Crystal, Space group, System, Functional, Result
hexagonal FeMnAs, P-62m, "(10-10) biaxial strain, ε = -1.5%", PET-OMat-S (machine-learned potential), energy relative to the unstrained structure 3.701 meV per atom; average in-plane stress (tensile positive) -3.092 GPa
Ga3AlSb4, P3m1, +2.25% shear strain between [1-100] and [11-20], PET-OMAD-S (machine-learned potential), energy relative to the unstrained structure 1.055 meV per atom; shear stress 0.548 GPa
rhombohedral ordered PbS0.5Se0.5, R-3m, under uniaxial strain of -1.5% in the [1-100] direction, PET-MAD-S 1.6 (machine-learned potential), energy relative to the unstrained structure 0.947 meV per atom; axial stress under uniaxial loading (tensile positive) -0.717 GPa
low-temperature Li3AsO4, -, under uniaxial strain of -1.2% in the [001] direction, DFT (PBEsol), energy relative to the unstrained structure 0.513 meV per atom; axial stress under uniaxial loading (tensile positive) -1.191 GPa
rhombohedral ordered Mg0.5Zn0.5O, R-3m, under uniaxial strain of +3% in the [11-20] direction, rigid-ion Morse (force field), energy relative to the unstrained structure 6.570 meV per atom; axial stress under uniaxial loading (tensile positive) 7.378 GPa
2H-AlN, -, "(10-10) in-plane biaxial strain of +1.6%, no out-of-plane cell relaxation", PBE+D3(BJ), energy relative to the unstrained structure 7.312 meV per atom; average in-plane stress (tensile positive) 7.228 GPa
Ga5As4Sb, R3m, +1.2% uniaxial strain along [0001], PET-OMat-S (machine-learned potential), energy relative to the unstrained structure 1.135 meV per atom; axial stress under uniaxial loading (tensile positive) 1.232 GPa
tetragonal Si2CGe, I-42d, "(100) biaxial strain, ε = -1.5%", DFT (PBEsol), energy relative to the unstrained structure 5.654 meV per atom; average in-plane stress (tensile positive) -3.915 GPa
rhombohedral MoHf3C4, R-3m, "(0001) biaxial strain, ε = +2.25%", PET-MAD-S 1.6 (machine-learned potential), energy relative to the unstrained structure 18.96 meV per atom; average in-plane stress (tensile positive) 11.01 GPa
monoclinic ordered Zn0.5Hg0.5Se0.75Te0.25, Pm, under uniaxial strain of -1.2% in the [100] direction, DFT (r2SCAN), energy relative to the unstrained structure 0.931 meV per atom; axial stress under uniaxial loading (tensile positive) -0.887 GPa
rhombohedral ordered Sn0.5Ge0.5Se, R-3m, "(0001) biaxial strain, ε = +1%", DFT (PBEsol), energy relative to the unstrained structure 1.220 meV per atom; average in-plane stress (tensile positive) 0.897 GPa
Sn3S2Se4, -, "ultrathin sheet, biaxially strained in plane by +0.8%", PET-MAD-S 1.6+D3(BJ) (machine-learned potential), energy relative to the unstrained structure 1.460 meV per atom; average in-plane stress (tensile positive) 0.701 N/m